Simulation summary

At the r²SCAN+D4, averaged at 300 K level, AlGeTe<sub>3</sub> (P-1) shows an average effective mass of holes of 0.96 mₑ. At the r²SCAN+rVV10, averaged at 300 K level, InGe<sub>2</sub>Se<sub>2</sub>Br<sub>3</sub> (R3m) shows an average effective mass of holes of 1.24 mₑ.